GGA-PBEsol run on Mg-La-Pt-Al compound MgLa2Pt2Al3 (space group Cm) finished: K0 = 78 GPa
vdW-DF run on Sc4RhPd2Ga (space group R-3m), In substituting for Ga, 1 in 4 finished: density of states N(E) averaged over approximately EF ± 0.4 eV = 0.658 states/eV per atom